La2Rh3GaGe4 (space group P-4m2) was studied in DFT (r2SCAN), where its electric field gradient Vzz at La equals 4.81 ×10²¹ V/m², its EFG asymmetry (La) equals 0.88, its magnitude of the La quadrupole coupling constant equals 23.9 MHz, its highest NQR transition frequency for La equals 4.70 MHz, its electric field gradient Vzz at Ga equals -4.70 ×10²¹ V/m² and its EFG asymmetry (Ga) equals 0.00.
NaLaCu2P2 (space group P-3m1) was studied in DFT (r2SCAN), where its electric field gradient Vzz at P equals -1.48 ×10²¹ V/m² and its EFG asymmetry (P) equals 0.00.
Within DFT (r2SCAN), Tl2MgRh3F12 (space group R-3m) is found to have an electric field gradient Vzz at Tl of -0.75 ×10²¹ V/m², an EFG asymmetry (Tl) of 0.00, an electric field gradient Vzz at Mg of 0.28 ×10²¹ V/m², an EFG asymmetry (Mg) of 0.00, a magnitude of the Mg quadrupole coupling constant of 1.37 MHz and a highest NQR transition frequency for Mg of 0.411 MHz.
Ti3RuPd4 (space group P4/mmm) was studied in DFT (r2SCAN), where its electric field gradient Vzz at Ru equals -4.59 ×10²¹ V/m², its EFG asymmetry (Ru) equals 0.00, its magnitude of the Ru quadrupole coupling constant equals 51.1 MHz and its highest NQR transition frequency for Ru equals 15.3 MHz.
ScIn2NpO8 (space group Cmmm) was studied in DFT (r2SCAN), where its electric field gradient Vzz at Sc equals -7.50 ×10²¹ V/m², its EFG asymmetry (Sc) equals 0.55, its magnitude of the Sc quadrupole coupling constant equals 39.9 MHz, its highest NQR transition frequency for Sc equals 8.28 MHz, its electric field gradient Vzz at In equals 11.7 ×10²¹ V/m² and its EFG asymmetry (In) equals 0.53.
Within r²SCAN+U, YNi3Co4O12 (space group Im-3) is found to have an electric field gradient Vzz at Y of 0.095 ×10²¹ V/m², an EFG asymmetry (Y) of 0.63, an electric field gradient Vzz at Ni of 14.0 ×10²¹ V/m², an EFG asymmetry (Ni) of 0.14, a magnitude of the Ni quadrupole coupling constant of 54.9 MHz and a highest NQR transition frequency for Ni of 27.5 MHz.
Within r²SCAN+rVV10, CsNaTcBr6 (space group P-31c) is found to have an electric field gradient Vzz at Cs of -5.08 ×10²¹ V/m², an EFG asymmetry (Cs) of 0.00, a magnitude of the Cs quadrupole coupling constant of 0.421 MHz, a highest NQR transition frequency for Cs of 0.090 MHz, an electric field gradient Vzz at Na of 0.31 ×10²¹ V/m² and an EFG asymmetry (Na) of 0.01.
Within DFT (r2SCAN), Pd15AgBi4 (space group P4/mmm) is found to have an electric field gradient Vzz at Ag of 1.97 ×10²¹ V/m² and an EFG asymmetry (Ag) of 0.00.
Within DFT (r2SCAN), Ti2PtCu3 (space group Fddd) is found to have an electric field gradient Vzz at Ti of 3.00 ×10²¹ V/m², an EFG asymmetry (Ti) of 0.55, a magnitude of the Ti quadrupole coupling constant of 17.9 MHz and a highest NQR transition frequency for Ti of 3.71 MHz.
Ca6Ag16P (space group Im-3m) was studied in DFT (r2SCAN), where its electric field gradient Vzz at Ca equals -2.94 ×10²¹ V/m², its EFG asymmetry (Ca) equals 0.00, its magnitude of the Ca quadrupole coupling constant equals 2.90 MHz, its highest NQR transition frequency for Ca equals 0.621 MHz and its electric field gradient Vzz at P equals 0.00 ×10²¹ V/m².
Y2ScAs3 (space group P-3m1) was studied in DFT (r2SCAN), where its electric field gradient Vzz at Y equals 0.06 ×10²¹ V/m², its EFG asymmetry (Y) equals 0.00 and its electric field gradient Vzz at Sc equals 0.03 ×10²¹ V/m².
Within DFT (r2SCAN), Sc2HfAs3 (space group I4/mmm) is found to have an electric field gradient Vzz at Sc of 0.48 ×10²¹ V/m², an EFG asymmetry (Sc) of 0.00, a magnitude of the Sc quadrupole coupling constant of 2.55 MHz, a highest NQR transition frequency for Sc of 0.546 MHz, an electric field gradient Vzz at Hf of -7.67 ×10²¹ V/m² and an EFG asymmetry (Hf) of 0.00.
FeAsSe (space group Pmn21) was studied in DFT (r2SCAN), where its electric field gradient Vzz at Se equals 13.3 ×10²¹ V/m² and its EFG asymmetry (Se) equals 0.03.
Within DFT (r2SCAN), Pb4ScTa3O13 (space group R3m) is found to have an electric field gradient Vzz at Sc of 1.83 ×10²¹ V/m², an EFG asymmetry (Sc) of 0.00, a magnitude of the Sc quadrupole coupling constant of 9.73 MHz, a highest NQR transition frequency for Sc of 2.09 MHz, an electric field gradient Vzz at Ta of -17.5 ×10²¹ V/m² and an EFG asymmetry (Ta) of 0.59.
ordered Hf0.5Ti0.5Fe2 (space group F-43m) was studied in DFT (r2SCAN), where its electric field gradient Vzz at Hf equals 0.00 ×10²¹ V/m², its electric field gradient Vzz at Ti equals 0.00 ×10²¹ V/m², its electric field gradient Vzz at Fe equals -5.99 ×10²¹ V/m² and its EFG asymmetry (Fe) equals 0.00.
Within r²SCAN+rVV10, NH4MgBr3 (space group P63) is found to have an electric field gradient Vzz at N of 0.30 ×10²¹ V/m², an EFG asymmetry (N) of 0.00, a magnitude of the N quadrupole coupling constant of 0.150 MHz, a highest NQR transition frequency for N of 0.113 MHz, an electric field gradient Vzz at Mg of -0.186 ×10²¹ V/m² and an EFG asymmetry (Mg) of 0.00.